First-principles data

+1 charge state of ClV with one tin atom in a back position in 3C-SiC strained by (−2, −2, −2)%; VASP (PBE); longitudinal zero-field splitting 1529 MHz; transverse anisotropy parameter E 53.1 MHz; ¹³C isotropic hyperfine constant a at the C1 site 52.0 MHz; dipolar hf parameter b (¹³C, C1) 18.5 MHz